| compound | space group | theory | minimum in-plane m_e* (r2SCAN) [m_0] | r2SCAN in-plane m*_e,max/m*_e,min |
|---|---|---|---|---|
| La2GeI2 | #164 | derived from a calculation of effective masses (r²SCAN on HSE06+D3's structure, without spin-orbit coupling) | 0.28 | 1.0 |
| HfSe3 | P21/m | derived from a calculation of effective masses (r²SCAN on HSE06+D3's structure, without spin-orbit coupling) | 0.12 | 57.2 |
| lanthanum cadmium iodide LaCd2I7 | #12 | derived from a calculation of effective masses (r²SCAN on HSE06+D3's structure, without spin-orbit coupling) | 0.70 | 9.0 |